InGaZnO4 (amorphous), O atom (bonded to 2 In and 1 Ga at 1.82 to 2.11 Å), sample 7, generated by quenching, no defect introduced by HSE06 on r2SCAN geometries (remark: such values missed their lab check; a learned potential made the glass) -> ¹⁷O C_Q 6.15 MHz